Calculated properties

Q: What does TASK on r²SCAN+rVV10 geometries give for 2H-MoS2 (P63/mmc) with Ge on 2.08% of the S sites (7.7×10²⁰ cm⁻³) (bulk layered crystal, periodic array of neutral dopants, at the undoped r2SCAN+rVV10 lattice, no spin-orbit coupling) (remark: not checked against measurements)?
A: The energy of the conduction valley at K relative to the valley between Γ and K (undoped host) is -0.071 eV and the change on doping in the energy of the conduction valley at K relative to the valley between Γ and K is 0.051 eV.